When Co₂Sn₃ [P-4c2, no. 116] (-1% biaxial strain in the (001) plane) is calculated with DFT-PBEsol (remark: doubtful), the net magnetic moment μ is 0.2 μB/atom. When Co₅Cu [Cmmm, no. 65] (+1.5% biaxial strain in the (100) plane) is calculated with HSE03, the net magnetic moment μ is 1.6 μB/atom. We ran mBEEF on Fe₃Ni₅ [R-3m, no. 166] and found that its net magnetic moment μ is 1.5 μB/atom. When TiPdHg2 [P4/mmm] is calculated with DFT (r2SCAN) (remark: not the ground state), the net magnetic moment μ is 0.5 μB/atom. When CoMn₃Si₄Y₂ [P-4m2, no. 115] is calculated with DFT-PBEsol, the net magnetic moment μ is 0.5 μB/atom. We ran BLYP on Sc3CrHf3N8 [R-3m] and found that its net magnetic moment μ is 0.2 μB/atom. When CrGeMn [P6₃/mmc, no. 194] is calculated with DFT-PBEsol (remark: doubtful), the net magnetic moment μ is 0.3 μB/atom. We ran DFT-PBEsol on MnCo2Ni9 [I4/mmm] (I4/mmm order with 67% unlike pairs) and found that its net magnetic moment μ is 1.0 μB/atom. When CuNpOP [P4/nmm, no. 129] is calculated with PBEsol+SOC, the net magnetic moment μ is 0.7 μB/atom. When CoC₄N₂H₄Br₂ [Cmmm, no. 65] (on the lattice of CoC4N2H4Cl2) is calculated with r2SCAN+rVV10, the net magnetic moment μ is 0.1 μB/atom. We ran DFT (r2SCAN) on Co₂P₂Y [P4/nmm, no. 129] and found that its net magnetic moment μ is 0.2 μB/atom. We ran DFT-PBEsol on Au₅Mo [P2/m, no. 10] (+1.6% biaxial strain in the (001) plane, other dimensions held) and found that its net magnetic moment μ is 0.0 μB/atom.